DFT results

* AcScWO$_{6}$ [P312, trigonal]: HSE06 calculated band gap 4.82 eV
* Mo$_{2}$RhAg [Pmmm, orthorhombic]: PBEsol (remark: without LO-TO splitting) highest-frequency Γ mode without LO–TO splitting 234 cm-1
* EuNiGe$_{3}$ [I4mm, tetragonal]: SevenNet-l3i5 (machine-learned potential) formation energy from the elements -0.55 eV per atom
* GaAl$_{3}$Sb$_{4}$ [P$\bar{4}$m2, tetragonal]: HSE06 calculated band gap 1.44 eV
* TiBiSe$_{2}$ [P$\bar{6}$m2, hexagonal]: PBEsol+DMFT largest screened d-shell local moment in the paramagnetic phase 0.417 μB, max. instantaneous d moment 1.584 μB, ratio of the quasiparticle effective mass to the band mass 1.391
* BaMgAsBr [P4/nmm, tetragonal], biaxially strained by +2% in the (110) plane: PBEsol (remark: without LO-TO splitting) highest-frequency Γ mode without LO–TO splitting 262 cm-1
* Ti$_{2}$Ag$_{4}$Ni$_{2}$B [I4/mmm, tetragonal], cell parameters taken from Ti$_{2}$Rh$_{4}$Ni$_{2}$B: PBEsol net spin moment 0.28 μ_B/atom
* Sc$_{2}$CF$_{2}$ [P$\bar{3}$m1, trigonal]: PBEsol average volume per atom 12.8 Å³/atom
* SrNiP [P$\bar{6}$m2, hexagonal], cell parameters taken from SrPtP: PBEsol DOS within ~0.2 eV of E$_{F}$ 0.768 states/eV per atom, ⟨v$_{F}$⟩ 3.696 10⁵ m/s
* ZrTi$_{2}$Pd$_{3}$Zn$_{6}$ [Imm2, orthorhombic]: PBEsol aggregate compressional wave velocity V$_{P}$ 4.767 km s⁻¹, transverse elastic wave velocity in the polycrystal 2.074 km s⁻¹, Debye temperature derived from elastic moduli 284.4 K
* GeAlSbSe [P3m1, trigonal]: HSE06+D3(BJ) average volume per atom 26.0 Å³/atom
* Ba$_{2}$AuSb [P4/mmm, tetragonal], cell parameters taken from Sr$_{2}$AuSb: r²SCAN product of resistivity and electron mean free path in the ab plane 62.72 10⁻¹⁶ Ω m², ρλ along the c-axis 19.86 10⁻¹⁶ Ω m²